{"compound": "hydroxylated (-111)-oriented monoclinic HfO₂ surface with 2.3 × 10¹⁴ terminal and 2.3 × 10¹⁴ bridging OH per cm²", "system": "band of the skeletal bend at C bonded to Mo and O (mixed with the skeletal bend at Mo bonded to five C and O; the 2nd highest in wavenumber of 4 such; one mode per cell) at the reacting site after the step Mo(CO)6 → Mo(CO)5* + CO, 1.3 nm² cell", "method": "r²SCAN+rVV10", "remark": "not checked against measurements; the product may have lower forms", "absolute IR intensity A per cell (E-field perpendicular to the surface) [km/mol]": 7.2}
{"compound": "alpha-cristobalite SiO₂ (101) surface carrying 4.9 × 10¹⁴ single silanols/cm²", "system": "band of the O-H stretch of weakly hydrogen-bonded OH bonded to Si (3 modes per cell) at the reacting site after the step O-SiMe3* + Al2Me6 → O-Al2Me5* + SiMe4 (earlier: SiMe3(NMe2) binds at O-H and loses NMe2 as HNMe2), 1.6 nm² cell", "method": "PBEsol", "remark": "such values missed their lab check in r2SCAN+rVV10; the product may have lower forms", "harmonic freq. (intensity-weighted avg.) [cm^-1]": 3525}
{"compound": "aqueous-phase complexation reaction TaO(OH)₃(H₂O)₂ + C₉H₇NO ⇌ Ta(C₉H₆NO)(OH)₄ + 2 H₂O", "system": "ligand, in any protonation state: 8-hydroxyquinolinate", "method": "r²SCAN-D4/SMD//B3LYP-D4 with 12 explicit outer waters", "remark": "not checked against measurements, and ωB97M-V/SMD's mean absolute error on binding constants is 2.5 log units", "decadic logarithm of Keq at 25 °C": 8.9}
{"compound": "ZrSi₂ (zirconium disilicide)", "space_group": "Cmcm, no. 63", "system": "bound F–vacancy pair, with the vacancy on the Zr site,", "method": "RPBE on rescaled r²SCAN geometries", "remark": "not checked against measurements", "log10 of the vacancy-to-host-atom ratio at which half of the fluorine is trapped at 100 °C": -19.2, "log10 of the vacancy-to-host-atom ratio at which half of the fluorine is trapped at 400 °C": -11.0, "log10 of the vacancy-to-host-atom ratio at which half of the fluorine is trapped at 800 °C": -7.2}
{"compound": "amorphous 2:3:1 indium-gallium-zinc oxide", "system": "O atom (bonded to 1 In, 1 Ga and 1 Zn; 3.28 Å from the defect) at an O vacancy holding one H (charge +1; as H on metal; the missing O was bonded to 2 In and 2 Ga; nearest metals Ga at 1.9 Å, In at 2.3 Å, Ga at 2.5 Å, In at 2.8 Å and Ga at 3.6 Å)", "method": "r2SCAN", "remark": "such values missed their lab check; a learned potential made the glass", "¹⁷O quadrupole coupling constant (C_Q) [MHz]": 3.61, "quadrupole asymmetry parameter η": 0.60}
{"compound": "C (carbon)", "space_group": "Fd-3m, no. 227", "system": "beryllium-hydrogen pair (Be(C)–Hᵢ), in its lowest form at each charge", "method": "r2SCAN", "acceptor level (0/-1) above Ev [eV]": 0.45, "d(ET − EV)/dp, 0/-1 level [meV/GPa]": -2, "d[EC − ε(0/-1)]/dP [meV/GPa]": 7}
{"compound": "polar orthorhombic (Pca21) ZrO2 with Ce on 12.5% of the cation sites", "system": "clamped to the polar phase's (111) plane at +2% biaxial strain, in its own lowest orientation, one quasi-random Zr28Ce4O64 cell", "method": "LDA", "remark": "not checked against measurements", "smallest pseudocubic lattice constant [Å]": 5.111, "second-longest pseudocubic lattice parameter [Å]": 5.125, "length of the longest pseudocubic cell edge [Å]": 5.282}
{"compound": "a single Fe adatom at a close-packed step of V(110)", "method": "transition-state theory on RPBE with PBEsol's prefactor", "remark": "the same calculation in r2SCAN+rVV10 missed its lab check on barriers; the adatom is metastable, as it's lower once it enters or rearranges the surface; functionals disagree on its spin", "single-path hop rate of a step-attached adatom along the step foot at 25 °C [s⁻¹]": 1.3e+08, "single-path hop rate of a step-attached adatom along the step foot at 100 °C [s⁻¹]": 1.1e+09, "single-path hop rate of a step-attached adatom along the step foot at 250 °C [s⁻¹]": 1.2e+10, "single-path hop rate of a step-attached adatom along the step foot at 400 °C [s⁻¹]": 4.4e+10}